Computed values

PBE0-D3(BJ)//ωB97X-D3(BJ) gives the gas-phase dissociative ionization e⁻ + Hf(NMe2)3(OMe) → Hf(NMe2)3 + OCH3⁺ (rearranged) + 2 e⁻ (remark: not checked against measurements) a thermochemical threshold energy at 0 K of 12.41 eV.